DFT results

At the OFR2 level, PbTiMg₂ in C2/m, no. 12 shows an electronic DOS in a window of about ±0.4 eV centered on the Fermi energy of 0.660 states/eV per atom.
According to GGA-PBEsol, Co₂YGeAs in Fmm2, no. 42 has an electronic DOS in a window of about ±0.4 eV centered on the Fermi energy of 0.664 states/eV per atom, a spin polarization near E_F of 14.83 %, a highest zone-center phonon frequency of the computed cell of 301.8 cm^-1 and a largest local spin magnetic moment μ_spin of 0.571 μ_B.
At the AM05 level, Cu₆ZnMg₂Ba₃ in C2/m, no. 12 shows an electronic DOS in a window of about ±0.4 eV centered on the Fermi energy of 0.528 states/eV per atom.
According to GGA-PBEsol, AgCa₅ in P4/mmm, no. 123 has an electronic DOS in a window of about ±0.4 eV centered on the Fermi energy of 1.022 states/eV per atom.
According to OFR2, NbC in Amm2 has an electronic DOS in a window of about ±0.4 eV centered on the Fermi energy of 0.762 states/eV per atom.
According to r²SCAN, AuWHf₂ in Cmmm, no. 65 has an electronic DOS in a window of about ±0.4 eV centered on the Fermi energy of 0.726 states/eV per atom and a highest zone-center phonon frequency of the computed cell of 167.4 cm^-1.
At the GGA-PBEsol level, Mo3Rh5 in Amm2 shows an electronic DOS in a window of about ±0.4 eV centered on the Fermi energy of 0.781 states/eV per atom, a G_VRH of 158.7 GPa, an E_VRH of 404.7 GPa, a Poisson's ratio from the Hill-averaged bulk and shear moduli of 0.275, a longitudinal wave speed c_L in a polycrystal of 6.562 km s⁻¹ and an aggregate shear-wave velocity V_S of 3.655 km s⁻¹.
According to r²SCAN, W3Ta in R-3m (on the lattice of W3Fe) has an electronic DOS in a window of about ±0.4 eV centered on the Fermi energy of 0.347 states/eV per atom and a highest zone-center phonon frequency of the computed cell of 238.4 cm^-1.
At the r2SCAN+D3(BJ) level, Nb₃SeTe₈ in C2/m, no. 12 (+1.12% [100]/[010] shear strain) shows an electronic DOS in a window of about ±0.4 eV centered on the Fermi energy of 0.636 states/eV per atom, a strain-induced change in total energy of 0.129 meV/atom and a shear component of the stress tensor of 0.136 GPa.
According to GGA-PBEsol, VTiTaN₃ in P3, no. 143 has an electronic DOS in a window of about ±0.4 eV centered on the Fermi energy of 0.300 states/eV per atom, a G_VRH of 167.5 GPa, an E_VRH of 420.7 GPa, a C11 of 509.2 GPa, a C12 of 216.6 GPa and a C13 of 123.5 GPa.
At the optB88-vdW level, Ti2NbNi in Cmmm shows an electronic DOS in a window of about ±0.4 eV centered on the Fermi energy of 1.204 states/eV per atom.
According to LDA, rock-salt HfN in Fm-3m, no. 225 has an electronic DOS in a window of about ±0.4 eV centered on the Fermi energy of 0.284 states/eV per atom.
At the GGA-PBEsol level, NiZrSi in Pnma, no. 62 (using the ZrPtSi cell parameters) shows an electronic DOS in a window of about ±0.4 eV centered on the Fermi energy of 0.530 states/eV per atom.
At the LDA level, Sn₆AuNi₅ in R-3, no. 148 shows an electronic DOS in a window of about ±0.4 eV centered on the Fermi energy of 0.469 states/eV per atom.
According to HSE06, Cd₂SrGeSi in Fmm2, no. 42 has an electronic DOS in a window of about ±0.4 eV centered on the Fermi energy of 0.250 states/eV per atom and a highest zone-center phonon frequency of the computed cell of 334.9 cm^-1.
At the r2SCAN+D3(BJ) level, TiZrN₂ in C2/m, no. 12 shows an electronic DOS in a window of about ±0.4 eV centered on the Fermi energy of 0.422 states/eV per atom.